Relaxed structures from a DFT study of these cases:
- a Ga dangling bond (backed by three N) with Ge in place of the Ga near the interface of Si3N4 on the polar faces of Al0.25Ga0.75N
- a Ga dangling bond (backed by three N) near the interface of Si3N4 on the polar faces of Al0.25Ga0.75N

They can include metastable forms and reference structures, such as a clean host or a free molecule. Learned potentials proposed many of the starting structures, and made any amorphous part.

A periodic cell (Al20Ga54GeH20N146Si50, charge +2), relaxed in HSE06:
291
Lattice="11.4786 0 0 -0.4415 11.4701 0 -0.3003 -0.2072 23.7841" pbc="T T T"
H 7.269 10.327 0.021
N 10.197 1.204 0.474
N 0.037 6.633 0.532
N 9.173 4.41 0.677
N 6.988 1.983 0.823
N 3.83 2.714 0.84
N 0.749 3.524 0.84
N 6.086 5.028 0.766
N 10.562 9.683 0.826
N 4.304 11.079 0.778
N 8.302 7.372 0.915
N 5.239 8.043 0.916
N 2.121 8.902 0.851
N 1.637 0.419 0.991
N 3.095 5.804 0.986
N 7.464 10.423 1.006
Ga 8.746 2.501 1.23
Ga 10.136 7.858 1.32
Al 9.247 10.971 1.304
Ga 6.535 0.274 1.421
Ga 3.368 0.895 1.437
Al 0.4 1.683 1.354
Ga 5.683 3.197 1.394
Ga 10.949 4.877 1.386
Ga 7.832 5.574 1.433
Al 4.764 6.269 1.449
Ga 1.781 7.051 1.366
Al 0.834 10.187 1.423
Ga 2.573 4.09 1.456
Ga 6.986 8.63 1.533
Ga 3.899 9.33 1.492
N 9.223 10.936 3.229
N 0.352 1.757 3.282
N 8.791 2.517 3.251
N 10.961 4.848 3.305
N 10.098 7.839 3.288
N 0.855 10.074 3.34
N 6.524 0.202 3.382
N 3.493 0.954 3.407
N 5.655 3.322 3.367
N 2.574 4.049 3.415
N 7.824 5.546 3.363
N 4.827 6.329 3.375
N 1.728 7.112 3.371
N 6.947 8.611 3.447
N 3.896 9.321 3.429
Ga 1.677 0.445 3.889
Ga 10.087 1.239 3.926
Ga 7 2.016 3.905
Ga 9.2 4.288 3.938
Al 3.04 5.831 3.898
Ga 10.535 9.642 3.913
Ga 3.902 2.759 3.982
Ga 0.795 3.526 3.95
Al 6.089 5.059 3.964
Ga -0.038 6.608 3.981
Ga 8.328 7.339 3.964
Al 5.219 8.074 4.003
Al 2.135 8.847 3.984
Ga 7.456 10.428 3.953
Ga 4.347 11.135 4.023
N 2.998 5.841 5.842
N 1.691 0.457 5.92
N 10.087 1.221 5.887
N 6.989 1.959 5.893
N 0.768 3.547 5.915
N 9.248 4.299 5.898
N 6.106 5.043 5.857
N -0.037 6.557 5.94
N 8.331 7.357 5.909
N 5.194 8.122 5.889
N 2.161 8.844 5.892
N 10.525 9.645 5.872
N 7.424 10.448 5.914
N 3.892 2.745 5.966
N 4.365 11.126 6.019
Al 6.571 0.216 6.502
Ga 3.452 0.956 6.477
Ga 0.361 1.75 6.523
Ga 8.762 2.502 6.495
Ga 5.687 3.264 6.508
Ga 2.552 4.064 6.499
Al 10.974 4.805 6.511
Ga 7.873 5.558 6.486
Ga 4.772 6.314 6.501
Al 1.715 7.085 6.475
Ga 10.105 7.867 6.52
Ga 6.977 8.639 6.492
Al 3.888 9.337 6.497
Ga 0.817 10.117 6.511
Ga 9.208 10.91 6.529
N 6.565 0.218 8.418
N 8.751 2.503 8.446
N 10.987 4.788 8.414
N 7.824 5.551 8.43
N 1.722 7.091 8.375
N 6.941 8.625 8.447
N 3.916 9.296 8.398
N 0.387 1.713 8.502
N 5.644 3.289 8.48
N 2.598 4.017 8.475
N 4.823 6.304 8.474
N 10.098 7.902 8.469
N 0.826 10.156 8.491
N 9.213 10.908 8.492
N 3.423 0.988 8.754
Ga 4.401 11.051 8.95
Al 3.92 2.839 9.029
Ga 9.195 4.312 9.019
Al 6.114 5.038 9.047
Ga -0.046 6.599 9.016
Ga 8.309 7.353 9.008
Al 5.229 8.067 9.023
Al 1.603 0.417 9.051
Ga 10.063 1.233 9.096
Ga 6.989 2.006 9.08
Ga 0.829 3.523 9.117
Ga 3.016 5.825 9.083
Ga 2.142 8.843 9.099
Ga 7.442 10.394 9.083
Ga 10.541 9.67 9.184
Ge 3.447 0.928 10.923
N 9.192 4.312 10.944
N 6.11 4.983 10.949
N -0.02 6.64 10.941
N 8.335 7.379 10.918
N 5.201 8.093 10.913
N 1.689 0.434 11.028
N 10.073 1.288 11.043
N 3.906 2.714 11.006
N 2.963 5.823 11.035
N 4.264 11.056 10.975
N 7.041 1.984 11.053
N 0.818 3.491 11.122
N 2.176 8.804 11.069
N 7.414 10.417 11.053
N 10.563 9.76 11.212
Ga 10.955 4.872 11.527
Ga 6.496 0.2 11.624
Al 0.338 1.722 11.642
Al 8.799 2.583 11.574
Ga 7.86 5.618 11.587
Ga 4.778 6.269 11.566
Ga 10.091 7.891 11.605
Ga 6.981 8.589 11.568
Al 3.909 9.233 11.627
Ga 5.704 3.224 11.668
Al 1.661 7.061 11.676
Ga 2.558 4.077 11.818
Ga 9.129 11.024 11.769
Ga 0.931 10.062 11.909
H 0.299 1.438 13.203
N 6.069 0.101 13.44
N 8.953 2.939 13.376
N 10.798 5.196 13.449
N 6.975 8.275 13.447
N 8.075 5.762 13.495
N 5.005 6.11 13.455
N 1.385 7.161 13.54
N 9.985 7.808 13.49
N 4.055 8.694 13.553
N 5.582 3.144 13.747
N 2.959 4.267 13.659
N 9.018 -0.003 13.798
N 1.583 9.839 13.806
H 6.553 3.419 13.946
H -0.018 4.53 13.879
Si 9.156 4.563 13.933
Si 8.391 7.408 14.014
H 4.252 9.618 13.965
Si -0.222 6.838 14.12
Si 5.49 7.616 14.051
Si 4.551 4.668 14.232
H 0.47 2.638 14.322
Si 2.38 8.339 14.325
H 9.311 10.969 14.359
Si 6.953 11.195 14.492
Si 5.694 1.404 14.555
Si 8.879 1.725 14.57
N 0.564 3.397 14.999
Si 2.179 3.91 15.138
Si 0.905 10.608 15.113
N 7.316 1.392 15.187
N 1.551 0.808 15.371
N 10.683 10.661 15.522
N 9.209 4.307 15.595
N 3.387 2.749 15.699
N 8.46 7.857 15.712
N 4.683 0.503 15.779
N 10.134 1.84 15.753
N 5.686 7.661 15.754
N 6.578 10.182 15.779
N -0.391 6.789 15.863
Si 10.63 3.464 16.03
N 4.697 4.85 15.953
N 2.808 8.047 16.002
Si -0.075 0.81 16.144
Si 3.035 1.194 16.157
H 9.031 5.088 16.212
N 1.945 5.264 16.246
Si 7.033 8.594 16.297
N 1.283 10.016 16.738
Si 9.801 7.582 16.752
Si 4.371 7.936 16.752
Si 5.274 10.872 16.795
Si 4.536 3.361 16.856
H 6.454 2.108 16.976
Si 0.489 5.757 17.01
Si 3.43 5.409 17.065
Si -0.369 10.197 17.147
N 4.234 9.586 17.367
N 11.076 4.219 17.468
Si 2.505 9.165 17.455
N 5.692 2.385 17.596
H 6.814 6.055 17.696
N 2.586 1.371 17.79
N 10.292 8.918 17.783
N -0.135 0.314 17.856
N 9.403 6.428 17.941
N 6.835 0.131 18.036
N 4.048 6.715 17.956
N 7.074 8.782 18.006
N 3.485 4.016 18.058
H 2.032 0.633 18.196
N 0.604 6.756 18.436
H 8.724 2.155 18.587
Si 7.932 5.996 18.654
Si 7.365 10.373 18.738
Si 2.677 2.739 18.808
Si 10.065 3.897 18.91
Si 5.891 1.29 19.027
N 9.662 2.216 18.968
N 8.359 4.434 19.205
Si 10.57 6.519 19.229
N 2.109 8.853 19.184
Si 10.368 0.69 19.275
N 8.977 10.681 19.346
Si 10.105 9.303 19.487
Si 6.501 8.132 19.572
Si 4.273 6.286 19.682
N 4.979 -0.066 19.816
N 1.312 3.037 19.838
Si 1.602 7.272 19.789
N 10.94 4.985 19.932
N 3.839 2.289 19.965
N 5.421 4.91 20.032
N 2.563 5.868 20.127
N 7.497 6.867 20.1
N 4.893 7.933 20.122
N 6.406 2.488 20.238
N 9.894 7.78 20.166
N 6.641 9.759 20.174
Si 7.107 4.062 20.3
N 2.139 0.326 20.358
N -0.027 9.896 20.433
Si 1.717 10.07 20.426
Si 1.132 4.666 20.474
Si 4.899 3.37 20.621
Si 3.772 0.732 20.659
Si 4.783 9.742 20.659
Si 1.129 1.603 20.912
N 10.99 0.939 20.997
H -0.386 10.705 20.952
Si 8.691 7.379 21.32
H 0.145 8.225 21.346
N 0.693 7.367 21.397
N 3.138 9.894 21.522
Si 7.264 10.093 21.772
N 8.375 0.279 22.016
N 7.344 4.331 22.038
N 0.775 4.831 22.187
N 9.544 6.032 22.211
N 8.202 8.745 22.181
H 7.563 0.839 22.293
N 4.065 0.944 22.337
N 4.502 3.646 22.273
N 5.531 10.151 22.261
Si 9.81 1.258 22.37
N 1.664 2.295 22.404
N 10.107 3.037 22.384
H 5.462 6.147 22.399
Si -0.17 6.241 22.488
Si 8.957 4.409 22.686
Si 5.759 4.755 22.792
Si 4.051 10.83 22.806
Si 3.418 2.414 22.899
Si 0.365 3.351 22.897
H 1.89 8.687 23.614
H 10.217 9.458 23.587
H 7.95 7.328 23.689
H 4.964 7.887 23.68

A periodic cell (Al20Ga54GeH20N146Si50, charge +1, net moment 1 μB), relaxed in HSE06:
291
Lattice="11.4786 0 0 -0.4415 11.4701 0 -0.3003 -0.2072 23.7841" pbc="T T T"
H 7.284 10.316 0.019
N 10.197 1.203 0.471
N 0.038 6.633 0.531
N 9.174 4.41 0.676
N 6.99 1.982 0.804
N 3.832 2.716 0.832
N 0.75 3.524 0.834
N 6.088 5.028 0.764
N 2.122 8.901 0.844
N 10.561 9.682 0.825
N 4.304 11.077 0.769
N 8.303 7.373 0.917
N 5.242 8.042 0.915
N 1.635 0.417 0.964
N 3.098 5.807 0.969
N 7.468 10.421 1.005
Ga 8.743 2.5 1.237
Ga 10.138 7.858 1.328
Al 9.248 10.971 1.312
Ga 6.537 0.275 1.42
Ga 3.364 0.894 1.431
Al 0.403 1.681 1.352
Ga 5.686 3.193 1.394
Ga 10.951 4.874 1.389
Ga 7.832 5.574 1.438
Ga 1.785 7.052 1.37
Al 0.836 10.189 1.419
Ga 2.577 4.094 1.454
Al 4.763 6.269 1.452
Ga 6.986 8.631 1.542
Ga 3.899 9.329 1.491
N 9.224 10.937 3.233
N 0.354 1.757 3.272
N 8.79 2.516 3.251
N 10.962 4.846 3.306
N 10.099 7.84 3.291
N 0.858 10.074 3.33
N 6.526 0.204 3.371
N 3.493 0.954 3.384
N 5.659 3.321 3.357
N 2.573 4.052 3.404
N 7.824 5.546 3.365
N 4.825 6.328 3.376
N 1.73 7.112 3.371
N 3.895 9.32 3.42
N 6.946 8.612 3.452
Ga 1.682 0.446 3.901
Ga 10.094 1.241 3.933
Ga 6.997 2.013 3.918
Ga 9.201 4.287 3.943
Al 3.039 5.828 3.91
Ga 10.542 9.645 3.922
Ga 3.902 2.755 3.979
Ga 0.8 3.522 3.956
Al 6.087 5.055 3.97
Ga -0.036 6.607 3.986
Ga 8.328 7.34 3.971
Al 5.214 8.077 4.01
Al 2.137 8.851 3.99
Ga 7.452 10.433 3.962
Ga 4.344 11.14 4.026
N 2.997 5.839 5.847
N 1.689 0.457 5.886
N 10.092 1.224 5.891
N 6.985 1.956 5.899
N 3.893 2.749 5.929
N 0.772 3.542 5.918
N 9.249 4.298 5.899
N 6.104 5.039 5.86
N -0.035 6.556 5.941
N 8.331 7.357 5.913
N 5.19 8.125 5.894
N 2.162 8.848 5.897
N 10.53 9.647 5.878
N 7.42 10.452 5.92
N 4.367 11.125 5.985
Al 6.549 0.211 6.518
Ga 3.45 0.96 6.532
Ga 0.378 1.737 6.538
Ga 8.759 2.497 6.502
Ga 5.667 3.256 6.52
Ga 2.565 4.049 6.509
Al 10.979 4.8 6.514
Ga 7.871 5.555 6.49
Ga 4.771 6.316 6.507
Al 1.718 7.088 6.481
Ga 10.109 7.869 6.524
Ga 6.974 8.641 6.497
Al 3.891 9.359 6.511
Ga 0.826 10.138 6.527
Ga 9.207 10.912 6.534
N 6.534 0.214 8.434
N 10.989 4.785 8.416
N 7.821 5.547 8.432
N 1.725 7.088 8.377
N 6.941 8.623 8.447
N 3.918 9.327 8.413
N 3.42 0.992 8.511
N 0.411 1.697 8.52
N 8.754 2.498 8.45
N 5.624 3.277 8.493
N 2.611 3.998 8.485
N 4.823 6.311 8.475
N 10.101 7.905 8.472
N 0.84 10.181 8.51
N 9.206 10.909 8.493
Ga 9.195 4.308 9.019
Al 6.101 5.028 9.044
Ga -0.043 6.598 9.015
Ga 8.309 7.354 9.007
Al 5.221 8.084 9.021
Ga 4.312 11.13 9.014
Al 1.708 0.445 9.104
Ga 10.081 1.23 9.095
Ga 6.982 1.998 9.079
Al 3.894 2.744 9.064
Ga 0.837 3.514 9.117
Ga 3.02 5.809 9.08
Ga 2.148 8.849 9.096
Ga 7.423 10.402 9.078
Ga 10.553 9.685 9.177
N 9.191 4.31 10.945
N 6.111 4.985 10.946
N -0.021 6.637 10.941
N 8.334 7.376 10.918
N 5.202 8.091 10.912
N 10.071 1.287 11.043
N 3.891 2.69 11.015
N 2.963 5.823 11.033
N 4.234 11.074 11.002
N 1.716 0.446 11.058
N 7.039 1.981 11.055
N 0.817 3.491 11.123
N 2.173 8.798 11.07
N 7.413 10.414 11.05
N 10.557 9.756 11.207
Ga 10.959 4.866 11.521
Ga 6.478 0.187 11.604
Ge 3.448 0.931 11.644
Al 0.342 1.714 11.635
Al 8.793 2.578 11.57
Ga 5.684 3.22 11.639
Ga 7.856 5.614 11.579
Ga 4.777 6.27 11.557
Ga 10.091 7.891 11.597
Ga 6.979 8.589 11.561
Al 3.911 9.244 11.61
Al 1.663 7.06 11.671
Ga 2.576 4.064 11.796
Ga 9.126 11.023 11.753
Ga 0.928 10.075 11.88
H 0.278 1.466 13.206
N 6.082 0.09 13.435
N 8.951 2.939 13.375
N 10.796 5.196 13.446
N 6.975 8.275 13.445
N 8.074 5.761 13.492
N 5.006 6.108 13.451
N 1.386 7.156 13.54
N 9.984 7.808 13.487
N 4.054 8.691 13.55
N 5.58 3.142 13.743
N 2.958 4.27 13.653
N 9.021 0 13.798
N 1.577 9.835 13.803
H 6.553 3.415 13.932
H -0.018 4.531 13.872
Si 9.155 4.562 13.926
Si 8.39 7.407 14.006
Si 5.488 7.616 14.043
H 4.252 9.618 13.956
Si -0.222 6.837 14.113
Si 4.551 4.663 14.223
H 0.465 2.644 14.309
Si 2.379 8.34 14.315
H 9.316 10.972 14.354
Si 5.688 1.399 14.531
Si 6.958 11.196 14.488
Si 8.876 1.724 14.565
N 0.564 3.395 14.998
Si 2.179 3.911 15.127
Si 0.905 10.606 15.107
N 7.311 1.393 15.182
N 1.549 0.806 15.369
N 10.682 10.661 15.521
N 9.21 4.31 15.591
N 3.383 2.75 15.698
N 5.686 7.661 15.749
N 8.459 7.856 15.708
N 4.681 0.502 15.772
N 10.129 1.841 15.754
N 6.581 10.183 15.777
N 4.698 4.849 15.948
N -0.391 6.79 15.86
Si 10.629 3.464 16.024
N 2.807 8.048 15.999
Si -0.076 0.811 16.138
Si 3.036 1.193 16.148
H 9.037 5.094 16.204
N 1.944 5.263 16.244
Si 7.033 8.594 16.29
Si 9.802 7.583 16.746
Si 4.371 7.937 16.744
N 1.283 10.018 16.738
Si 4.535 3.36 16.848
Si 5.273 10.873 16.784
H 6.444 2.098 16.96
Si 0.489 5.757 17.004
Si 3.432 5.408 17.057
Si -0.368 10.2 17.144
Si 2.506 9.164 17.447
N 4.236 9.587 17.364
N 11.074 4.22 17.463
N 5.691 2.383 17.589
H 6.813 6.055 17.692
N 2.59 1.37 17.784
N 10.293 8.919 17.78
N -0.136 0.316 17.854
N 9.403 6.431 17.938
N 6.837 0.131 18.031
N 4.048 6.715 17.95
N 7.075 8.781 18.001
N 3.487 4.017 18.055
H 2.037 0.631 18.19
N 0.604 6.756 18.433
H 8.733 2.153 18.56
Si 7.932 5.997 18.649
Si 7.365 10.372 18.731
Si 2.677 2.739 18.8
Si 10.065 3.898 18.904
Si 5.894 1.291 19.019
N 9.66 2.216 18.966
N 8.359 4.434 19.2
Si 10.57 6.52 19.225
N 2.109 8.852 19.18
Si 10.369 0.69 19.272
N 8.977 10.681 19.343
Si 10.106 9.304 19.483
Si 6.502 8.132 19.567
Si 4.273 6.287 19.674
N 4.979 -0.063 19.809
N 1.31 3.038 19.83
Si 1.602 7.272 19.785
N 10.938 4.985 19.927
N 3.834 2.293 19.963
N 5.422 4.911 20.025
N 2.563 5.869 20.122
N 7.498 6.867 20.096
N 4.894 7.933 20.116
N 6.404 2.49 20.23
N 9.895 7.781 20.164
N 6.642 9.76 20.168
Si 7.107 4.062 20.296
N 2.139 0.327 20.353
N -0.026 9.896 20.429
Si 1.718 10.07 20.42
Si 1.13 4.666 20.47
Si 4.899 3.372 20.614
Si 3.772 0.734 20.654
Si 4.784 9.745 20.653
Si 1.129 1.604 20.907
H -0.385 10.707 20.948
N 10.99 0.94 20.994
Si 8.692 7.379 21.317
H 0.147 8.225 21.344
N 0.694 7.367 21.394
N 3.14 9.895 21.515
Si 7.263 10.095 21.767
N 8.375 0.279 22.015
N 7.345 4.331 22.034
N 0.774 4.832 22.182
N 9.545 6.032 22.208
N 8.2 8.745 22.174
H 7.568 0.829 22.323
N 4.067 0.944 22.33
N 4.505 3.647 22.267
N 5.531 10.152 22.253
Si 9.811 1.258 22.373
N 1.666 2.299 22.396
N 10.107 3.037 22.38
H 5.458 6.143 22.394
Si -0.169 6.242 22.49
Si 8.957 4.409 22.686
Si 5.76 4.754 22.792
Si 4.052 10.831 22.803
Si 3.42 2.415 22.895
Si 0.367 3.352 22.894
H 1.89 8.682 23.608
H 10.212 9.457 23.587
H 7.949 7.329 23.692
H 4.972 7.884 23.68

A periodic cell (Al20Ga54GeH20N146Si50), relaxed in HSE06:
291
Lattice="11.4786 0 0 -0.4415 11.4701 0 -0.3003 -0.2072 23.7841" pbc="T T T"
H 7.3 10.314 0.019
N 10.199 1.203 0.473
N 0.04 6.633 0.532
N 9.174 4.411 0.677
N 6.993 1.981 0.798
N 3.832 2.716 0.83
N 0.752 3.524 0.834
N 6.09 5.028 0.763
N 2.124 8.901 0.844
N 10.564 9.683 0.827
N 4.306 11.077 0.768
N 8.306 7.374 0.919
N 5.245 8.043 0.914
N 1.637 0.417 0.956
N 3.101 5.808 0.961
N 7.473 10.421 1.006
Ga 8.744 2.5 1.243
Ga 10.141 7.859 1.334
Al 9.253 10.971 1.319
Ga 6.54 0.275 1.42
Ga 3.364 0.895 1.433
Al 0.406 1.681 1.355
Ga 5.688 3.192 1.395
Ga 10.953 4.874 1.393
Ga 7.834 5.575 1.441
Ga 1.788 7.052 1.374
Al 0.84 10.191 1.423
Ga 2.579 4.096 1.456
Al 4.764 6.269 1.454
Ga 6.989 8.632 1.545
Ga 3.901 9.33 1.494
N 9.228 10.938 3.236
N 0.358 1.758 3.271
N 8.792 2.516 3.252
N 10.964 4.847 3.306
N 10.102 7.841 3.294
N 0.861 10.076 3.329
N 6.528 0.205 3.368
N 3.495 0.955 3.38
N 5.663 3.322 3.354
N 2.575 4.055 3.402
N 7.826 5.548 3.365
N 4.827 6.329 3.374
N 1.733 7.113 3.371
N 3.898 9.321 3.419
N 6.949 8.614 3.453
Ga 1.687 0.447 3.913
Ga 10.098 1.243 3.941
Ga 6.998 2.013 3.927
Ga 9.203 4.287 3.95
Al 3.041 5.829 3.919
Ga 10.547 9.648 3.932
Ga 3.904 2.756 3.985
Ga 0.803 3.521 3.964
Al 6.089 5.055 3.975
Ga -0.033 6.608 3.992
Ga 8.331 7.342 3.978
Al 5.216 8.079 4.015
Al 2.139 8.854 3.997
Ga 7.454 10.436 3.97
Ga 4.346 11.143 4.032
N 2.999 5.841 5.848
N 1.693 0.46 5.886
N 10.097 1.227 5.894
N 6.987 1.957 5.9
N 3.895 2.751 5.925
N 0.775 3.543 5.919
N 9.252 4.299 5.9
N 6.107 5.041 5.86
N -0.032 6.558 5.942
N 8.335 7.359 5.914
N 5.192 8.129 5.894
N 2.164 8.851 5.899
N 10.535 9.65 5.883
N 7.422 10.455 5.922
N 4.37 11.128 5.981
Al 6.546 0.212 6.532
Ga 8.761 2.498 6.512
Ga 5.667 3.256 6.534
Ga 2.57 4.049 6.522
Al 10.983 4.8 6.523
Ga 7.873 5.556 6.498
Ga 4.773 6.319 6.515
Al 1.722 7.092 6.49
Ga 10.113 7.873 6.534
Ga 6.975 8.644 6.505
Al 3.895 9.365 6.524
Ga 0.832 10.147 6.547
Ga 9.21 10.916 6.543
Ga 3.454 0.963 6.554
Ga 0.387 1.736 6.556
N 6.533 0.215 8.438
N 10.991 4.788 8.419
N 7.824 5.551 8.434
N 1.727 7.092 8.381
N 6.945 8.625 8.45
N 3.921 9.331 8.415
N 3.424 0.998 8.507
N 0.42 1.697 8.527
N 8.758 2.5 8.454
N 5.627 3.279 8.493
N 2.613 4.001 8.484
N 4.826 6.314 8.475
N 10.105 7.909 8.475
N 0.848 10.191 8.52
N 9.21 10.913 8.495
Ga 9.198 4.308 9.028
Ga -0.039 6.601 9.024
Ga 8.312 7.358 9.016
Al 5.22 8.091 9.029
Ga 10.091 1.234 9.106
Ga 6.98 1.997 9.09
Al 3.893 2.74 9.106
Ga 0.843 3.513 9.129
Al 6.102 5.029 9.051
Ga 3.022 5.809 9.089
Ga 2.154 8.855 9.107
Ga 7.423 10.409 9.085
Ga 4.3 11.142 9.072
Al 1.732 0.455 9.166
Ga 10.561 9.694 9.188
N 6.12 4.993 10.947
N -0.02 6.639 10.948
N 8.339 7.379 10.925
N 5.207 8.087 10.918
N 3.889 2.723 11.009
N 9.193 4.311 10.952
N 2.963 5.834 11.037
N 7.422 10.413 11.05
N 4.237 11.069 11.011
N 1.72 0.458 11.084
N 10.072 1.293 11.05
N 7.038 1.98 11.062
N 0.818 3.495 11.127
N 2.175 8.801 11.076
N 10.558 9.756 11.208
Ga 10.966 4.863 11.524
Ga 6.452 0.171 11.59
Al 0.36 1.705 11.641
Al 8.787 2.576 11.575
Ga 5.659 3.217 11.624
Ga 7.856 5.615 11.581
Ga 4.779 6.27 11.557
Ga 10.096 7.899 11.601
Ga 6.98 8.595 11.563
Al 3.92 9.269 11.6
Al 1.667 7.066 11.675
Ga 2.603 4.049 11.781
Ga 9.128 11.027 11.751
Ga 0.945 10.117 11.862
Ge 3.462 0.963 11.968
H 0.245 1.498 13.219
N 6.1 0.039 13.429
N 8.945 2.943 13.382
N 10.795 5.197 13.451
N 8.075 5.764 13.496
N 5.009 6.104 13.455
N 1.387 7.151 13.547
N 9.985 7.81 13.494
N 6.975 8.276 13.451
N 4.051 8.689 13.554
N 5.574 3.139 13.738
N 2.951 4.283 13.656
N 9.026 0.004 13.806
N 1.564 9.825 13.814
H 6.546 3.401 13.938
H -0.019 4.533 13.873
Si 9.152 4.564 13.928
H 4.252 9.621 13.948
Si 8.389 7.407 14.006
Si 5.483 7.615 14.04
Si -0.22 6.838 14.113
Si 4.549 4.655 14.216
H 0.455 2.649 14.305
Si 2.376 8.343 14.313
H 9.323 10.981 14.358
Si 5.641 1.366 14.472
Si 6.962 11.193 14.488
Si 8.854 1.725 14.566
N 0.558 3.392 15.005
Si 2.175 3.91 15.122
Si 0.898 10.604 15.109
N 7.28 1.39 15.161
N 1.532 0.806 15.378
N 10.674 10.657 15.531
N 9.207 4.316 15.594
N 3.371 2.75 15.703
N 8.458 7.854 15.713
N 4.667 0.487 15.764
N 10.11 1.841 15.765
N 5.684 7.659 15.752
N 6.587 10.183 15.786
N 4.698 4.843 15.948
N -0.392 6.79 15.865
Si 10.621 3.462 16.023
N 2.803 8.048 16.005
Si -0.089 0.812 16.137
Si 3.029 1.189 16.137
H 9.041 5.105 16.203
N 1.942 5.258 16.251
Si 7.03 8.592 16.289
Si 9.801 7.584 16.747
Si 4.368 7.936 16.744
N 1.28 10.023 16.747
Si 4.53 3.353 16.841
Si 5.268 10.873 16.774
H 6.418 2.07 16.933
Si 0.487 5.755 17.004
Si 3.434 5.402 17.055
Si -0.369 10.202 17.149
Si 2.505 9.165 17.444
N 4.237 9.584 17.371
N 11.067 4.218 17.466
N 5.686 2.37 17.581
H 6.809 6.056 17.696
N 2.594 1.364 17.783
N 10.294 8.918 17.786
N -0.144 0.317 17.86
N 9.4 6.434 17.942
N 6.838 0.128 18.031
N 4.048 6.711 17.951
N 7.076 8.775 18.004
N 3.492 4.013 18.059
H 2.037 0.626 18.185
N 0.601 6.752 18.438
H 8.742 2.149 18.53
Si 7.929 5.998 18.65
Si 7.363 10.368 18.729
Si 2.674 2.736 18.794
Si 10.061 3.896 18.904
Si 5.898 1.288 19.01
N 9.651 2.215 18.975
N 8.355 4.435 19.2
Si 10.567 6.519 19.227
N 2.108 8.85 19.182
Si 10.364 0.689 19.274
N 8.973 10.679 19.35
Si 10.104 9.302 19.485
Si 6.499 8.131 19.567
Si 4.27 6.285 19.67
N 4.978 -0.06 19.81
N 1.302 3.036 19.825
Si 1.6 7.27 19.785
N 10.932 4.984 19.93
N 3.817 2.298 19.975
N 5.421 4.912 20.027
N 2.561 5.867 20.124
N 7.495 6.867 20.099
N 4.892 7.932 20.118
N 6.396 2.491 20.225
N 9.894 7.78 20.169
N 6.638 9.759 20.168
Si 7.104 4.061 20.294
N 2.137 0.325 20.356
N -0.028 9.894 20.434
Si 1.717 10.068 20.42
Si 1.125 4.664 20.467
Si 4.893 3.373 20.611
Si 4.782 9.746 20.65
Si 3.77 0.737 20.653
Si 1.127 1.605 20.904
N 10.988 0.94 20.997
H -0.386 10.706 20.951
Si 8.689 7.378 21.319
H 0.147 8.225 21.347
N 0.693 7.366 21.397
N 3.138 9.894 21.516
Si 7.26 10.095 21.767
N 8.374 0.278 22.02
N 7.346 4.328 22.033
N 0.771 4.831 22.181
N 9.543 6.032 22.211
N 8.195 8.744 22.175
H 7.569 0.828 22.337
N 4.065 0.944 22.33
N 4.506 3.647 22.267
N 5.529 10.153 22.252
Si 9.811 1.256 22.377
N 1.666 2.3 22.393
N 10.107 3.036 22.382
H 5.461 6.142 22.393
Si -0.17 6.241 22.492
Si 8.956 4.408 22.688
Si 5.761 4.752 22.792
Si 4.05 10.831 22.803
Si 3.42 2.415 22.893
Si 0.367 3.351 22.894
H 1.892 8.682 23.609
H 10.216 9.458 23.59
H 7.953 7.33 23.694
H 4.976 7.886 23.679
